Simulation summary

| formula | space group | case | theory | result |
|---|---|---|---|---|
| tetragonal InMnRh2 | P4/mmm | - | PET-OMat-S (machine-learned potential) | elastic constant C44 87.18 GPa; Poisson's ratio (Hill average) 0.306; longitudinal speed of sound in a polycrystal 4.919 km/s; transverse speed of sound in a polycrystal 2.602 km/s; elastic Debye temperature 347.2 K |
| tetragonal AuCu2GaSe4 | I-42m | - | HSE06 | calculated band gap 0.00 eV |
| rhombohedral Be2STe3Zn2 | R3m | +2.25% shear strain between [11-20] and [0001] | r2SCAN | energy relative to the unstrained cell 1.114 meV/atom; shear stress 0.681 GPa |
| trigonal La3LuO9Y2 | P3m1 | -0.75% biaxial strain in the (10-10) plane | CHGNet 0.3.0 (machine-learned potential) | energy relative to the unstrained cell 0.084 meV/atom; mean in-plane stress, positive in tension -0.216 GPa |